Calculated properties

- CuCoScF7 in P-1: r²SCAN+U theoretical Eg 1.5 eV
- tungsten copper silicide (WCuSi₂) in Cm, #8: DFT (r2SCAN) formation energy -0.2 eV atom⁻¹
- K4CdSbAs in R3m: hybrid DFT (HSE06) theoretical smallest direct band-gap energy Eg,dir 1.30 eV, theoretical fundamental gap including spin–orbit effects 1.15 eV
- B3O3N in Cm: DFT (r2SCAN) net magnetization 0.0 μB per atom
- nickel iron aluminum sulfide (NiFeAl₂S₅) in P2/m, #10: r²SCAN+rVV10 maximum on-site magnetic moment 3.37 Bohr magnetons, saturation magnetization 0.00 T
- rhombohedral indium monoselenide: r²SCAN+rVV10 decomposition energy for Se(s) loss 1.31 eV per Se atom
- lithium manganese gallium telluride (Li₂Mn₂GaTe₅) in P1, #1, (1 3 0) slab: DFT (r2SCAN) γ_surf 0.3 J m⁻²
- nickel niobium silicide (Ni₂NbSi) in P-3m1, #164: DFT (r2SCAN) volumetric mass density 7.95 g/cm3, energy relative to competing phases 87 meV atom⁻¹, energy of cohesion 5.65 eV atom⁻¹, DOS(EF) 0.78 per eV per atom
- CaAgSF in P4/nmm: DFT (r2SCAN) bulk elastic modulus 72 GPa
- cubic dicalcium silicide: hybrid DFT (HSE06) theoretical Eg 1.0 eV [expt.: Ca2Si (Pnma): band gap 0.9 eV (298 K, from conductivity slope or optical absorption edge, not stated which)]
- ZrGaSi2 in Imma: DFT (r2SCAN) volumetric mass density 5.14 g/cm3, energy relative to competing phases 59 meV atom⁻¹, energy of cohesion 4.91 eV atom⁻¹, DOS(EF) 0.24 per eV per atom
- cobalt silicide (Co₃Si₅) in R-3m, #166, compare: mixture: BEEF-vdW BEEF-vdW formation energy -0.405 eV atom⁻¹, σ(ΔEf) over the BEEF-vdW ensemble 0.177 eV atom⁻¹, ensemble uncertainty of the reaction energy for formation from the competing phases 14 meV atom⁻¹, fraction of the ensemble in which it is lower in energy than the mixture of competing phases 6 %